Computed values

1. rhombohedral O3 Rb2 Sn2 (R-3m, #166), under +1.2% shear between [1-100] and [0001]: PBE0@PBE calculated band gap 2.33 eV